DFT results

The (001) surface of TiCoAl (space group Cmcm) (d_slab = 8.0 Å) was studied in DFT (r2SCAN), where its work function equals 4.2 eV.

Within PET-OMat-S (machine-learned potential), a neutral sulfur antisite on the tellurium site in PtSTe (space group C2/m) (36-atom supercell, referenced to the pure elements) (remark: doubtful: it includes the strain energy of another functional's geometry) is found to have a formation energy of 0.1 eV.